Calculated properties

We ran DFT-PBEsol on the band of the symmetric N-C stretch of CH2 bonded to C and N (mixed with the rock of CH3 bonded to C; C-C stretch of CH3 bonded to C; one mode per cell) at the reacting site after the step O-H* + Hf(NEt2)4 → O-Hf(NEt2)3* + HNEt2 on α-cristobalite SiO2(101) with 4.9 single silanols per nm² (1.6 nm² cell) (remark: not checked against measurements; the product may have lower forms; rough, from few k-points) and found that its infrared intensity (per cell, summed over both in-plane directions) is 52 km/mol.